DFT results

formula	space group	system	method	remark	result
O vacancy in a-Ga2O3	-	model 2 (180 atoms/cell), Fermi level at EC, reservoir ½O2	hybrid DFT (HSE06)	a learned potential made the glass; not checked against measurements	E_f + Em (lowest formation energy, long-range migration barrier), q = +2 5.18 eV
Ru	No. 194	I2 stacking fault on (0001), compressed by 3% perpendicular to the plane, with the work term for that constant stress included	RPBE on r²SCAN geometries	not checked against measurements	fault energy per unit area 757 mJ/m²
gaseous RuH2	-	name: ruthenium dihydride	r²SCAN-D4//ωB97X-D3(BJ)	not checked against measurements	vertical IE 8.37 eV; first adiabatic ionization energy (cation relaxes to a rearranged structure) 7.69 eV; E(neutral) − E(anion) with both at the neutral equilibrium geometry 0.60 eV; adiabatic electron affinity EA_ad 0.85 eV; VDE (anion) 1.95 eV
reduced-density amorphous InGaZnO4 (ρ = 5.24 g cm⁻³)	-	O atom (bonded to 3 In; to 3 In and 1 Zn without the defect; 3.14 Å from the defect) at an O vacancy holding two H (charge +2; as one H on metal and a hydroxyl; the missing O was bonded to 2 Ga and 1 Zn; nearest metals Ga at 1.9 Å, Ga at 1.9 Å, Zn at 2.6 Å, In at 3.6 Å and Ga at 3.8 Å)	LAK on r²SCAN geometries	such values missed their lab check; a learned potential made the glass	¹⁷O C_Q 3.69 MHz
amorphous In-Ga-Zn oxide (In:Ga:Zn = 2:3:1)	-	O atom (bonded to 2 In, 1 Ga and 1 Zn; to 1 In, 1 Ga and 1 Zn without the defect; 3.63 Å from the defect) at an O vacancy holding one H (charge +1; as H on metal; the missing O was bonded to 1 In, 2 Ga and 1 Zn; nearest metals Ga at 2.0 Å, Ga at 2.2 Å, Zn at 2.2 Å, In at 2.6 Å and Ga at 2.9 Å)	DFT (r2SCAN)	not checked against measurements; a learned potential made the glass; includes a lasting rearrangement of the glass; without the cell's charged background, about 0.2 eV higher per unit of positive charge; with the core hole its sign may differ	initial-state O 1s binding energy relative to the average for oxygen in the defect-free film -0.02 eV; change in the atom's initial-state O 1s binding energy on introducing the defect -0.01 eV
wurtzite GaN	No. 186	V(Ga)-F(i) complex, defect charge +1, electron spin 3/2, point symmetry close to C_3v	DD-PBE0 on HSE06 geometries	a state with opposed spins is lower; the ground state is unsure	total fluorine spin population 0.07 electrons; total gallium spin population -0.01 electrons; total nitrogen spin population 2.94 electrons
Al3Nb	No. 139	(211) face, outer planes as cut: Al/Al/Nb/Al at depths of 0.0/0.4/0.8/1.3 Å, axes: 3.8 × 3.8 × 8.6 Å	rev-vdW-DF2	not checked against measurements	surface energy (at mid-range chemical potentials) 2.27 J m⁻²; surface energy (Al-poor limit) 2.33 J m⁻²; surface energy (Al-rich limit) 2.22 J m⁻²
Si DB with Si_2O backbonding near the interface of HfO2/SiO2/Si(001)	-	0.6 Å into the Si from interface 1, the upper (001) face of Si against SiO2, total charge 0, reaction: Si• + H2O → Si-OH + H	r²SCAN+rVV10 + transition-state theory with a kT/h prefactor	one path at one site in one model; the released atom ends up bonded, not free; an end point may not be fully relaxed; not checked against measurements	log10 of the forward rate constant (s⁻¹) from the ZPE-corrected barrier at 125 °C -9.6; log10 of the forward rate constant (s⁻¹) from the ZPE-corrected barrier at 400 °C -0.2; decadic logarithm of the ZPVE-corrected rate constant of the reverse reaction in s⁻¹ at 125 °C 5.4; decadic logarithm of the ZPVE-corrected rate constant of the reverse reaction in s⁻¹ at 400 °C 8.7
monoclinic (P21/c) HfO2 with La on 12.5% of the cation sites and compensating vacancies on 3.12% of the O sites, with the dopants clustered on neighbouring sites	-	stress-free, Hf28La4O62 cell	DFT (PBEsol)	-	mean static dielectric constant at fixed strain 21.6; smallest principal component of the clamped static dielectric tensor 18.3; middle principal static relative permittivity at fixed strain 21.8; largest principal static dielectric constant at fixed strain 24.6
[Ce(H2PO4)(H2O)8]³⁺ complex in water	-	tricapped trigonal prismatic, singlet, ligand bound by 1 phosphoryl O, protonated at phosphoryl O ×2; ligand, in any protonation state: phosphate	B3LYP-D4/C-PCM with no outer waters	-	highest harmonic frequency 3820 1/cm
diamond cubic Si	Fd-3m	vacancy of Si next to interstitial H, net spin 1 μB at charge 0 and 2 μB at charge -1	DFT (r2SCAN)	the spin is unsure	configuration-coordinate difference ΔQ between the q = 0 and q = -1 equilibrium geometries 3.23 amu^½ Å; largest single-atom relaxation between charge states 0 and -1 0.26 Å
the gas-phase dissociative ionization e⁻ + SbCl2Br → SbCl2⁺ + Br + 2 e⁻	-	-	PBE0-D3(BJ)//ωB97X-D3(BJ)	not checked against measurements	thermodynamic energy threshold E_thr at 0 K 11.15 eV
gaseous (tert-butylimido)tris(ethylmethylamido)tantalum (Ta(NtBu)(NEtMe)3)	-	N atom (bonded to 2 C and Ta; one of 3 alike), free molecule	RPBE ΔSCF on r²SCAN+rVV10 geometries	its lab check passed, but lacked some of these elements	EB(N 1s) (E_vac = 0, calibrated to one experimental line) 402.90 eV; ΔBE(N 1s) vs. gas-phase NH3 (reference N bonded to 3 H) -2.62 eV
zinc-blende GaP	F-43m	Na on Ga's site	DFT (r2SCAN)	-	nearest-neighbour distance dNN of Na (neighbour: P), charge 0 2.58 Å; magnitude of the Na displacement from its lattice site for defect charge 0 0.43 Å; nearest-neighbour distance dNN of Na (neighbour: P), charge -1 2.53 Å; magnitude of the Na displacement from its lattice site for defect charge -1 0.36 Å; nearest-neighbour distance dNN of Na (neighbour: P), charge -2 2.50 Å; magnitude of the Na displacement from its lattice site for defect charge -2 0.06 Å
zincite (ZnO)	-	V(O) center, charge +1, spin 1/2, about C3v symmetry, nucleus: O with 4 Zn at 1.92 to 2.01 Å, 3.25 Å from the atom with the most spin, mean of 9 alike	hybrid DFT (HSE06)	this charge is never the stable one	oxygen-17 hyperfine interaction tensor eigenvalue closest to zero -10.8 MHz; intermediate-magnitude principal value of the ¹⁷O hyperfine tensor -10.9 MHz; ¹⁷O A-tensor eigenvalue of largest magnitude -21.8 MHz; core-polarization contribution to the ¹⁷O isotropic hyperfine coupling constant 2.80 MHz
ZrHfO4	No. 7	V(Hf) center, polar orthorhombic phase, Hf and Zr in alternate (001) planes, charge -3, spin 1/2, about C1 symmetry, nucleus: O with 1 Hf at 2.11 Å, 1 Zr at 2.14 Å and 1 O at 2.20 Å, with the most spin	DD-PBE0 on HSE06 geometries	this charge is never the stable one	isotropic part of the ¹⁷O hyperfine tensor -41.3 MHz; ¹⁷O anisotropic HFCC A_aniso (A∥ = A_iso + 2A_aniso) -121 MHz; e²qQ/h for ¹⁷O -13.2 MHz; Voronoi spin population of the atom 0.795 electrons
Mo/N-terminated β-Mo2N(001) with adsorbed Mo(NH2)(HI)I2	-	-	optB88-vdW//rev-vdW-DF2	the same calculation in rev-vdW-DF2 missed its lab check; close to its periodic image, so may depend on the cell's size; some starts fell apart, so it may be short-lived	formation energy w.r.t. Mo(s) + HI(g) + NH3(g) + H2(g) -5.25 eV
amorphous oxide with a metal composition of In:Ga:Zn = 4:2:3	-	O atom (bonded to 2 Ga and 2 Zn; 2.99 Å from the defect) at an O vacancy (charge 0; the missing O was bonded to 2 In and 2 Zn; nearest metals In at 1.7 Å, In at 2.2 Å, Zn at 2.2 Å, Zn at 2.6 Å and In at 3.4 Å)	LAK on r²SCAN geometries	such values missed their lab check; a learned potential made the glass	¹⁷O C_Q 2.74 MHz
SiHCl2 adsorbed on Si-terminated CoSi2(111) precovered with 5.4 SiCl per nm²	-	1.12 nm² cell	rev-vdW-DF2	-	adsorbate net charge from Bader charge analysis -0.18 e; ΔWF on adsorption 0.23 eV; highest adsorbate normal-mode frequency (harmonic approximation) 2109 1/cm
MoOF4(ads) → MoF4(ads) + O(ads) on Mo(110) at an O precoverage of 8.0 nm⁻²	-	supercell area of 1.12 nm²	rev-vdW-DF2	this method puts whole depositions too far uphill; the layer rearranges into a higher form than its reference, and a lower one may exist	reaction energy relative to isolated adsorbed species, without coadsorbate interactions -0.68 eV
transfer of CO from adsorbed Co(CO) to the Co(0001) surface, leaving a Co adatom	-	-	harmonic transition-state theory on optB88-vdW//rev-vdW-DF2	the same calculation in rev-vdW-DF2 missed its lab check on barriers	log10 of the rate constant of the forward reaction in s⁻¹ at 200 °C 12.1; log10 of the rate constant of the forward reaction in s⁻¹ at 300 °C 12.2; log10 of the rate constant of the forward reaction in s⁻¹ at 400 °C 12.3; log10 of the reverse reaction rate per site in s⁻¹ at unit coverages and 300 °C 10.9
bare Cu(111) surface	-	ordered monolayer of the alcohol C8H18O (R-OH → RO* + ½ H2, R = octyl), 4.55 molecules/nm², 1 per cell	optB88-vdW on rev-vdW-DF2 geometries	not checked against measurements	grafting energy per molecule from the vapour onto the ungrafted surface (favourable when negative) -1.11 eV
V_O in amorphous In-Ga-Zn-O (In:Ga:Zn = 1:2:1 at. ratio)	-	171-atom cell, configuration 2	HSE06 (relaxed in HSE06)	a learned potential made the glass; not checked against measurements; corrected for the glass's own relaxation	macroscopic migration barrier, highest saddle on the easiest long-range path minus deepest-site energy, q = +2 1.26 eV
gas-phase dissociation W(C2Me2)(CO)4⁺ → W(CO)4 + MeC≡CMe⁺	-	C2Me2: 2-butyne	ωB97M-V//ωB97X-D3(BJ)	not checked against measurements	D(0 K) 4.60 eV
polar orthorhombic (Pca21) ZrO2 with In on 3.12% of the cation sites and Nb on 3.12% of the cation sites	-	stress-free, one quasi-random Zr30InNbO64 cell, single domain, axis 1 the long one and 3 along the polarization as counted from fluorite	DFT (PBEsol)	not checked against measurements	piezoelectric tensor component e33 -1.58 C/m²; piezoelectric tensor component e31 -1.80 C/m²; piezoelectric tensor component e32 -1.83 C/m²; piezoelectric tensor component e15 -0.28 C/m²; piezoelectric tensor component e24 0.78 C/m²
adsorbed BHCl2 on Ir(111)	-	-	rev-vdW-DF2	this method missed its lab check on binding energies; some starts fell apart, so it may be short-lived	harmonic ΔG_ads at 200 °C, 10 Pa 0.00 eV; harmonic ΔG_ads at 300 °C, 10 Pa 0.26 eV; harmonic ΔG_ads at 400 °C, 10 Pa 0.52 eV
gas-phase dissociation Mo(NtBu)(NH2) → Mo(NH2) + NtBu	-	-	PBE0-D3(BJ)//ωB97X-D3(BJ)	not checked against measurements; a structure keeps a stray imaginary mode	energy required to break the bond at T = 0 K 4.52 eV
cleavage of silicon from surface-bound SiCHCH2, with CH2CH and Si both staying adsorbed, on θ-CuAl2(001) terminated by aluminum	-	-	RPBE//rev-vdW-DF2	the surface itself rearranges	Ea from the adsorbed reactant 0.61 eV
Si-O bond-breaking step in wet etching of SiO2 (modeled by the Si(OSiH3)2(OH)-OSiH3 cluster) by liquid water	-	microsolvated by 3 additional waters, in pure water, associative channel	PBE0-D3(BJ)/SMD//B3LYP-D4	this method missed its lab check; the change with temperature is unreliable	log10 of the pseudo-first-order Eyring rate constant per bond in s⁻¹ at 80 °C in pure water -0.6; log10 of the pseudo-first-order Eyring rate constant per bond in s⁻¹ at 160 °C in pure water 0.0
wurtzite Zn0.67Mg0.33O with Sr on 8.33% of the cation sites	-	stress-free, one quasi-random Zn28Mg16Sr4O48 cell, uniform polarization reversal through the layered hexagonal structure	DFT (PBEsol)	not checked against measurements	switching barrier Eb 71.0 meV per formula unit; relative energy of the reversed state (initial state = 0, dopants not redistributed) 1.0 meV per formula unit; spontaneous polarization Ps (half the switched charge along c) 77.1 μC cm⁻²
amorphous indium gallium zinc oxide (In:Ga:Zn = 2:2:1 in atomic ratio) with interstitial hydrogen	-	q = -1, H–In = 1.92 and 1.98 Å, nearest O at 2.46 Å from H	DFT (r2SCAN)	a learned potential made the glass; this method's wavenumbers just missed their lab check	ω_max of H (harmonic) 1186 1/cm; Bader charge of the hydrogen atom -0.44 e
Cl-atom loss on electron ionization of gaseous VCl2 (products: VCl⁺ + Cl + 2 e⁻)	-	-	ωB97M-V//ωB97X-D3(BJ)	not checked against measurements	thermodynamic energy threshold E_thr at 0 K 12.13 eV